Calculated properties

buckled-dimer p(2×2) phase of the clean (100) face of silicon, reaction SiH4 → SiH3* + H*, 1.18 nm² cell | optB88-vdW//r²SCAN+rVV10 (remark: r2SCAN+rVV10 missed its lab check on barriers; a lower path may exist) | activation barrier relative to the adsorbed state 0.36 eV | saddle-point energy relative to the isolated reactants -0.06 eV
the reactant complex of the gas-phase protolysis TiCl4 + (CH3)2NNH2 → Ti(CH3N(CH3)NH)Cl3 + HCl, singlet | PBE0-D3(BJ)//ωB97X-D3(BJ) (remark: not checked against measurements) | ΔH(298 K) relative to separated reactants -71.3 kJ mol⁻¹
reaction Rh(cod)(Cp)* → Rh(cyclo[CH2CH2CHCHCH2CHCHCH])(Cp)* + H* on Rh(111) precovered with 3.8 NH per nm², 1.57 nm² cell, cod: 1,5-cyclooctadiene | harmonic transition-state theory on optB88-vdW//rev-vdW-DF2 (remark: the same calculation in rev-vdW-DF2 missed its lab check on clean surfaces' barriers; any barrier to entering the layer is left out; may be too fast, as any rise to the separated fragments isn't counted) | log10 of the unblocked reaction probability per gas-surface encounter at 300 °C (no blocking by the layer) -0.2
HfAl2O5 (amorphous), reaction Al-O + H2O → Al-OH + H-O of one molecule with one Al-O bond, at one 1.71 Å bond picked for a low transition state, with the attacked Al bonded to 4 O, and the leaving O to 2 Al and 1 Hf at angles of 123° and 128° to the bond, in the product | r²SCAN+rVV10 (remark: a learned potential made the glass; other bonds change too; the attacked bond doesn't fully break) | distance of the departing oxygen atom from the attacked aluminum atom 1.83 Å | Al···O separation of the attacked centre and the guest molecule's O 2.01 Å | distance between the O of the molecule and the transferred H 1.90 Å | r(leaving O···transferred H) 0.98 Å
amorphous In-Zn oxide (In:Zn = 1:1), Zn atom (bonded to 3 O; to 4 O without the defect; 2.47 Å from the defect) at an O vacancy (charge +2; the missing O was bonded to 1 In and 3 Zn; nearest metals Zn at 2.0 Å, Zn at 2.2 Å, Zn at 2.5 Å, In at 2.6 Å and Zn at 3.4 Å) | r2SCAN meta-GGA (remark: such values missed their lab check; a learned potential made the glass) | ⁶⁷Zn quadrupolar coupling constant C_Q 48.7 MHz | EFG tensor asymmetry 0.60
clean (110) surface of tungsten, inhibitor layer of (dimethylamino)trimethylsilane (bound by SiMe3(NMe2) → SiC5H14N* + ½ H2), 1.48 nm² cell | optB88-vdW//r²SCAN+rVV10 (remark: r2SCAN+rVV10 missed its lab check on layers' densities and losses) | incremental reaction energy per molecule from 0 to 0.7 molecules per nm² -1.34 eV | incremental reaction energy per molecule from 0.7 to 1.3 molecules per nm² -1.13 eV | incremental reaction energy per molecule from 1.3 to 2 molecules per nm² -1.19 eV
otherwise H-covered Si(001)-2×1, with one Ga atom just under the site, reaction Si2H6(g) → SiH3* + SiH3* (dissociative adsorption) at the two atoms of one dimer (bare Si and bare Si), 2.36 nm² cell | transition-state theory on HSE06-D3(BJ)//r²SCAN+rVV10 (remark: r2SCAN+rVV10 missed its lab check on barriers) | log10 of the gas-surface reaction rate in s⁻¹ per free site at a reactant gas pressure of 1 Torr and 400 °C 2.4 | log10 of the gas-surface reaction rate in s⁻¹ per free site at a reactant gas pressure of 1 Torr and 600 °C 2.4 | log10 of the gas-surface reaction rate in s⁻¹ per free site at a reactant gas pressure of 1 Torr and 800 °C 2.4 | log10 of the gas-surface reaction rate in s⁻¹ per free site at a reactant gas pressure of 1 Torr and 1000 °C 2.5 | lg(k/s⁻¹), adsorbed state → TS, at 400 °C 8.7 | lg(k/s⁻¹), adsorbed state → TS, at 600 °C 9.6
Si vacancy near the interface of SiO2 on Si(001) under 1.5% biaxial tension, 7.6 Å into the Si from interface 1, at a site bonded to 4 Si | HSE06 hybrid DFT (remark: one site in one model; one charge is only metastable; the defect moves or rebonds away from this site; this method missed its lab check; includes rebonding) | ε_vert(-1→-2) − EV(Si) 1.31 eV | reorganisation energy released in charge state -2 after vertical charge transition from -1 0.37 eV | ε_vert(-2→-1) − EV(Si) 0.69 eV | reorganisation energy released in charge state -1 after vertical charge transition from -2 0.25 eV | configuration coordinate displacement ΔQ for the -1/-2 transition 8.8 amu^½ Å
AlN (aluminium nitride) (P6_3mc), wurtzite structure, in tension along [2-1-10], other stresses relaxed | HSE06 on r²SCAN geometries (remark: on a coarse k-mesh that may miss the band edges) | bandgap at the r2SCAN peak stress 4.26 eV
the aqueous cleavage of the Si-N bond of Si(NHSiH3)F2-NHSiH3 (a cluster model of silicon nitride) by HF2⁻, 3 further explicit waters, etchant at 1 mol/L, associative path | ωB97M-V/SMD//B3LYP-D4 (remark: this method missed its lab check; ωB97M-V's Si-N barriers are far below those from measured etch rates) | contribution of the gas-phase electronic energy to Δ‡G at T = 25 °C -81.5 kJ mol⁻¹ | continuum solvation component of the Gibbs free energy barrier at 25 °C 56.4 kJ mol⁻¹ | ZPE contribution to ΔG‡ at 25 °C 5.8 kJ mol⁻¹ | thermal correction to ΔH‡ at 25 °C (ZPE not included) 3.8 kJ mol⁻¹ | entropic contribution (−TΔS‡) to the Gibbs free energy of activation at 25 °C 44.2 kJ mol⁻¹
the gas-phase reaction WCl5 + SiH(NH2)3 → WHCl4 + SiCl(NH2)3, second reactant: a molecular model of a hydride on nitride; surface modeled: silicon nitride | ωB97X-D3(BJ) | W–Cl bond distance (reacting bond, first reactant) 2.30 Å | MBO of the reacting W–Cl bond in reactant 1 1.10 | Hirshfeld charge q_W in reactant 1 0.51 e | r(Si-H) for the reacting bond of reactant 2 1.49 Å | Mayer bond order of the reacting Si-H bond in the second reactant 0.95 | silicon partial charge in reactant 2 (Hirshfeld scheme) 0.42 e
antipolar Pbca-ZrO2 with 12.5% of the host cations replaced by neodymium and 3.12% of the oxygen sites left vacant to compensate, stress-free, one quasi-random Zr28Nd4O62 cell | HSE06 on r²SCAN+rVV10 geometries (remark: not checked against measurements; the polar phase is strongly distorted) | relative energy with respect to the ferroelectric Pca2_1 phase 8.6 meV per formula unit
aqueous-phase scission of the silicon–germanium bond in SiHF2-GeH3 (a molecular model for SiGe) by the F⁻ ion, 3 further explicit waters, etchant at 1 mol/L, an alternative to the lowest path found, associative path | DLPNO-CCSD(T)/CBS//B3LYP-D4 plus ωB97M-V/SMD solvation (remark: this method missed its lab check; rough, as a constrained structure stands in for a saddle; ωB97M-V's barriers for Ge and SiGe are far above those from measured etch rates) | activation free energy at 25 °C (largest rise from the reactants or any earlier minimum) 49.3 kJ mol⁻¹
gas-phase atomization of NO to N + O | PBE0-D3(BJ)//ωB97X-D3(BJ) (remark: not checked against measurements) | bond dissociation energy (BDE) at 0 K 6.51 eV
bare amorphous InGaZnO4, N atom (bonded to 2 C and In, and to Ga of the surface) of intact adsorbed In(NMe2)3, coverage 0.86 per nm² | r²SCAN on r²SCAN+rVV10 geometries (remark: one small patch, and a learned potential made the glass) | net Bader charge of the nitrogen atom in the ground state -1.22 e | Bader charge of N with the core hole (hole charge included) -1.18 e | increase in the adsorbate's Bader electron population with the core hole (an overestimate of the charge transfer) 0.27
CH3C(CH3)C(CH3)CH3_ads on ruthenium (0001) | rev-vdW-DF2 | shortest C-Ru distance (adsorbate C, surface Ru) 2.25 Å | maximum C-C bond length within the adsorbate 1.51 Å
HfO2:Te (Pca2₁, Te on 3.12% of cation sites), stress-free, one quasi-random Hf31TeO64 cell, uniform polarization reversal through the tetragonal structure | HSE06 on r²SCAN+rVV10 geometries (remark: not checked against measurements) | activation barrier for ferroelectric switching 87.1 meV per formula unit
hexafluoroacetylacetone (enol) adsorbed on Si0.5Ge0.5(100), with OH on each dimer's Si and H on its Ge, on alternate sides of the row, coverage 0.82 per nm², intact | r²SCAN+rVV10 (remark: one random arrangement of the alloy; at best metastable, as a reacted form is lower in r2SCAN+rVV10) | net atoms-in-molecules (Bader) charge on the adsorbate -0.01 e | adsorption-induced vacuum level shift -0.16 eV
amorphous In-Ga-Zn oxide (In:Ga:Zn = 3:1:1), O atom (bonded to 1 In, 1 Ga and 1 Zn at 1.80 to 2.12 Å), defect-free, quenched sample 3 | HSE06 on r²SCAN geometries (remark: such values missed their lab check; a learned potential made the glass) | ¹⁷O C_Q 4.65 MHz
wurtzite AlN with 16.7% Y on the cation sublattice, (0001) film at 0% biaxial strain, one quasi-random Al40Y8N48 cell, lowest unconstrained path found for polarization reversal in 48 formula units | r²SCAN+rVV10 (remark: not checked against measurements) | activation barrier for ferroelectric switching 60.7 meV per formula unit
clean Si(001)-2×1, with one Sb atom just under the site, reaction AsH3(g) → AsH2* + H* (dissociative adsorption) at the two atoms of one dimer (bare Si and bare Si), 2.36 nm² cell | r²SCAN+rVV10 | new As-Si bond length in the product 2.38 Å | new H-Si bond length in the product 1.49 Å
amorphous Si3N4 with 4.3 NH2 and 4.3 NH per nm², inhibitor layer of 1,2-ethanedithiol (bound by ethanedithiol + NH2* → C2H5S2* + NH3), 1.16 nm² cell | rev-vdW-DF2//r²SCAN+rVV10 (remark: r2SCAN+rVV10 missed its lab check on layers' densities and losses; one patch of a glass that a learned potential made; the slab has a lower form; this layer may not form) | coverage at saturation, defined by site exhaustion or by further molecules gaining over 0.6 eV less than the first 3.4 molecules per nm²
(001)-oriented polar orthorhombic Hf0.5Zr0.5O2 (space group Pca2_1) between short-circuited oxygen-terminated RuO2(100) electrodes, 8 cation planes thick, ordered alloy, rutile RuO2 strained to fit the film, abrupt single-domain model, polarization counted from cubic fluorite, polarized from bottom to top, with one O moved from the film's outermost layer into the electrode at the top interface, one per 79 Å², neutral cell | RPBE on r²SCAN+rVV10 geometries (remark: not checked against measurements; an energy is sensitive to spin; the moved atom left the layer that it was put in; the defect is spread over several sites; an unfinished lab check has two electrodes in the wrong order; the film became distorted at an interface) | energy change on moving that oxygen atom into the electrode 3.71 eV
substitutional Mo at a top-layer Si site of the Si-terminated CoSi2(111) surface, Mo relaxes off the site | RPBE on rescaled rev-vdW-DF2 geometries (remark: the same calculation in rev-vdW-DF2 missed its lab check on pure metals; the thin clean slab is slightly more stable with its upper planes slid) | formation energy of substitutional Mo on the Si site (referenced to the elemental solids) 0.69 eV | segregation energy ΔE_seg referenced to a like site 6.1 Å beneath the surface (negative values favour this site) 0.21 eV